Computed values

When Al₂RuTh (Cmcm) is calculated with DFT (PBE), the magnetic moment per atom is 0.0 μ_B/atom.

We ran r2SCAN+rVV10 on YAgCl₆ (C2) and found that its calculated energy band gap is 0.5 eV.

When ordered Cs₀.₅K₁.₅O (P-3m1) is calculated with hybrid DFT (HSE06), the E_f is -0.9 eV atom⁻¹.

We ran DFT (PBEsol) on Zr₃Ca₂Li₅N₇ (R3m) and found that its average volume per atom is 11 Å³ per atom.

When Cr₂NaF₆ (P1) (element: Cr) is calculated with r2SCAN+U+V (U and V by linear response), the largest atomic magnetic moment from r²SCAN+U+V is 3.17 μB.

When ReBaO₃N (P-1) is calculated with hybrid DFT (HSE06), the magnetic moment per atom is 0.0 μ_B/atom.

We ran DFT (r2SCAN) on Ni₄YCe (F-43m) and found that its E_f is -0.3 eV atom⁻¹.

When ZrMnB4 (Pbam) is calculated with DFT (r2SCAN), the average volume per atom is 9 Å³ per atom.